1. Pt2NaTe3 (R-3m): TASK calculated smallest direct gap 0.768 eV
2. Ti3Si (I4/mmm), fixed Ti3Ge cell: MS2 density of states within about 0.2 eV of the Fermi level 0.852 states/eV per atom, mean Fermi velocity 2.712 10⁵ m/s
3. GaAl2N3 (Immm), at 2 GPa: GGA-PBEsol volume 8.6 Å³ per atom
4. AlGaAg2Se4 (I-42m): GGA-PBEsol (remark: without LO-TO splitting) highest zone-center phonon frequency 356 cm⁻¹